At the HSE06 level, ZrPbSi₂O₈ (space group C2/m, no. 12) shows a theoretical least direct gap of 3.05 eV.
At the HSE06+D3 level, HfBrCl (space group P3̄m1, no. 164) shows a theoretical least direct gap of 2.14 eV, a density of 7.59 g/cm³ and an energy above competing phases of 23 meV/atom.
According to r²SCAN, BeCdSiSe₄ (space group I4̄, no. 82) has a theoretical least direct gap of 2.42 eV.
According to HSE06, Hg3Te2IBr (space group C2/m) has a theoretical least direct gap of 2.15 eV.
At the r²SCAN level, LaTeF (space group P4/nmm) shows a theoretical least direct gap of 1.08 eV.
At the HSE06 level, ordered BeTe₀.₅Se₀.₅ (space group R3m, no. 160) shows a theoretical least direct gap of 3.23 eV.
According to HSE06, rutile NiO₂ has a theoretical least direct gap of 0.07 eV.
According to HSE06, BaAs₄O₇ (space group P6/mmm, no. 191) has a theoretical least direct gap of 1.86 eV.